Computed values

[PBE] SnGeCS (space group R3m), at 8 GPa: volume = 18.0 Å³/atom
[PBEsol] NaAgCl₂ (space group P3m1): mean electron effective mass = 0.38 m_e
[PET-OMAD-S (machine-learned potential)] W6ZnSiTe6 (space group P-6): volume = 22.3 Å³/atom
[LAK] BaCaZr2O6 (space group P4/mmm): mean electron effective mass = 0.54 m_e